According to r²SCAN, a Ga atom (bonded to 4 O; to 5 O without the defect; 3.08 Å from the defect) at an O vacancy (charge +2; the missing O was bonded to 3 Ga; nearest metals Ga at 2.1 Å, Ga at 2.4 Å, Ga at 3.0 Å, Ga at 3.1 Å and Ga at 3.6 Å) in amorphous In-Ga oxide (In:Ga = 1:5) (remark: such values missed their lab check; a learned potential made the glass; includes a lasting rearrangement of the glass) has a quadrupole coupling C_Q of ⁷¹Ga of -8.0 MHz and a field-gradient asymmetry η of 0.50. According to HSE, W on Al's site in wurtzite AlN (P63mc) (charge +2, 1 unpaired electron) (remark: from a small supercell, whose images affect the defect strongly; the force constants are rough) has an on-site force constant of W (softest direction) of 26.4 eV/Å², an on-site force constant of W (intermediate direction) of 36.0 eV/Å² and an on-site force constant of W (stiffest direction) of 39.6 eV/Å². According to r²SCAN, a metal with a share of the trapped electrons at an O vacancy (charge 0) in amorphous ternary oxide containing indium and zinc in a mole ratio of 1 to 3 (remark: such values missed their lab check; a learned potential made the glass; some sites may ionize in a larger cell; some sites aren't minima in HSE06; some sites include a lasting rearrangement of the glass) has a size of the quadrupole coupling C_Q of ⁶⁷Zn (mean over 16 sites where that is Zn) of 23.1 MHz, a size of the quadrupole coupling C_Q of ⁶⁷Zn (lowest of 16 sites where that is Zn) of 10.0 MHz, a size of the quadrupole coupling C_Q of ⁶⁷Zn (highest of 16 sites where that is Zn) of 45.5 MHz and a scatter (1σ) of the size of the quadrupole coupling C_Q of ⁶⁷Zn (over 16 sites where that is Zn) of 13.2 MHz. According to r²SCAN, an extra B atom in amorphous TiSi (mean over cells, without zero-point energy) (remark: not checked against measurements; a learned potential made the glass) has a solution energy at the most stable site (per atom, from α-rhombohedral B) of -0.75 eV. At the RPBE on r2SCAN geometries level, Sc diffusing by the vacancy mechanism in hafnium mononitride (No. 225) (on Hf's site, paired with a vacancy of Hf) (remark: the same calculation in r2SCAN missed its lab check) shows an activation energy of diffusion at a fixed vacancy concentration of 4.36 eV. At the PBEsol on r2SCAN geometries level, a Ga_i center in molybdenum monocarbide (No. 187) (remark: not checked against measurements) shows a solution energy (against bulk Ga) of 7.04 eV. According to r²SCAN, a freestanding NW (wire axis ∥ [110], D = 1.36 nm) of AlSc (No. 221) (36 atoms per repeat, as Al18Sc18) (remark: magnetic here, unlike the bulk, perhaps spuriously; functionals differ widely on its moments) has a density of states at the Fermi level of 0.348 states/(eV atom). At the optB88-vdW//rev-vdW-DF2 level, the reaction Al(iPr-amd)(CH3)2* → Al(iPr-amd)(CH3)* + CH3* on Al/Cu-terminated η2-CuAl(001) (axes b < c < a) (iPr-amd: N,N'-diisopropylacetamidinate) (remark: this method puts whole depositions too far uphill) shows a reaction energy (each species adsorbed separately) of -0.95 eV.